L12 AuCu3 (Pm-3m), W substituting for Cu, 1 in 24 / rev-vdW-DF2 / density of states within about 0.4 eV of the Fermi energy 0.406 states/eV per atom
Al2 Ga1 Hf1 (I4/mmm, no. 139), neutral hafnium on the aluminum site, periodic cell with 36 atoms / HSE06 / density of states within about 0.4 eV of the Fermi energy 0.262 states/eV per atom